compound  space group  theory  remark  formation energy [eV/atom]
Li4NbAu3O8  C2/m  r2SCAN  doubtful: it includes the strain energy of another functional's geometry  -1.34
PbSi5  P3m1  PBEsol  -  0.24
ThSb2  P4/nmm  r2SCAN  -  -0.93
ordered Sn0.5Ge0.125Si0.375  Pmm2  rSCAN  -  0.14
TaHf3Se2Te6  P3m1  vdW-DF2  doubtful: it includes the strain energy of another functional's geometry  -0.55
ZnVO3  Cmcm  PBEsol  -  -2.03
WSn2  P6222  r2SCAN  -  0.57
LuTaO4  I-4m2  WC  doubtful: it includes the strain energy of another functional's geometry  -3.21